Relaxed structures from a DFT study of the reaction RuCl4* → RuCl3* + Cl* on Al-terminated RuAl(100) precovered with 22.3 Ru per nm²

They can include metastable forms and reference structures, such as a clean host or a free molecule. Learned potentials proposed many of the starting structures, and made any amorphous part.

A slab (Al48Ru60, net moment 4.6 μB), relaxed in rev-vdW-DF2 with the first 48 atoms held:
108
Lattice="10.7907 0 0 -4.1503 9.9606 0 0 0 27.5" pbc="T T F"
Al 0 0 6
Al 4.15 0.83 6
Al 8.3 1.66 6
Al 1.66 2.49 6
Al 5.81 3.32 6
Al -0.83 4.15 6
Al 3.32 4.98 6
Al 7.471 5.81 6
Al 0.83 6.64 6
Al 4.98 7.471 6
Al -1.66 8.3 6
Al 2.49 9.131 6
Ru 2.075 0.415 7.496
Ru 6.225 1.245 7.496
Ru -0.415 2.075 7.496
Ru 3.735 2.905 7.496
Ru 7.886 3.735 7.496
Ru 1.245 4.565 7.496
Ru 5.395 5.395 7.496
Ru -1.245 6.225 7.496
Ru 2.905 7.056 7.496
Ru 7.055 7.886 7.496
Ru 0.415 8.716 7.496
Ru 4.565 9.546 7.496
Al 0 0 8.993
Al 4.15 0.83 8.993
Al 8.3 1.66 8.993
Al 1.66 2.49 8.993
Al 5.81 3.32 8.993
Al -0.83 4.15 8.993
Al 3.32 4.98 8.993
Al 7.471 5.81 8.993
Al 0.83 6.64 8.993
Al 4.98 7.471 8.993
Al -1.66 8.3 8.993
Al 2.49 9.131 8.993
Ru 2.075 0.415 10.489
Ru 6.225 1.245 10.489
Ru -0.415 2.075 10.489
Ru 3.735 2.905 10.489
Ru 7.886 3.735 10.489
Ru 1.245 4.565 10.489
Ru 5.395 5.395 10.489
Ru -1.245 6.225 10.489
Ru 2.905 7.056 10.489
Ru 7.055 7.886 10.489
Ru 0.415 8.716 10.489
Ru 4.565 9.546 10.489
Al 4.112 0.856 11.974
Al 8.314 1.646 11.966
Al 1.661 2.49 11.995
Al 5.797 3.334 11.966
Al -0.791 4.124 11.974
Al 3.323 4.985 11.984
Al 7.475 5.807 11.952
Al 0.848 6.634 11.966
Al 4.98 7.471 11.962
Al -1.678 8.307 11.966
Al 2.485 9.134 11.953
Al 6.637 9.956 11.984
Ru 6.186 1.26 13.443
Ru 7.926 3.72 13.442
Ru -1.216 6.194 13.442
Ru 0.386 8.746 13.443
Ru 2.043 0.422 13.539
Ru -0.396 2.048 13.539
Ru 3.717 2.933 13.539
Ru 1.278 4.559 13.539
Ru 5.415 5.417 13.487
Ru 2.917 7.082 13.488
Ru 7.043 7.859 13.486
Ru 4.545 9.524 13.488
Al 8.259 1.641 14.82
Al 5.854 3.341 14.818
Al 7.558 5.752 14.832
Al 0.831 6.686 14.819
Al -1.663 8.253 14.818
Al 2.402 9.189 14.836
Al 4.1 0.864 14.927
Al -0.779 4.116 14.926
Al 3.392 5.088 14.925
Al 4.979 7.471 14.95
Al 6.568 9.853 14.924
Al 1.661 2.49 15.008
Ru 6.21 1.372 16.497
Ru 7.906 3.617 16.495
Ru -1.128 6.252 16.496
Ru 0.292 8.681 16.496
Ru 1.905 0.124 16.596
Ru -0.615 1.808 16.597
Ru 3.941 3.172 16.596
Ru 1.413 4.854 16.596
Ru 5.72 5.285 16.573
Ru 2.677 7.311 16.575
Ru 7.281 7.629 16.572
Ru 4.242 9.657 16.575
Ru 1.663 2.49 17.531
Ru 4.98 7.47 17.557
Ru 3.984 0.941 17.682
Ru -0.663 4.039 17.69
Ru 3.538 5.306 17.882
Ru 6.423 9.633 17.886
Ru 8.104 1.646 18.139
Ru 6.014 3.342 18.141
Ru 7.77 5.612 18.105
Ru 0.766 6.83 18.139
Ru -1.604 8.106 18.14
Ru 2.187 9.333 18.1
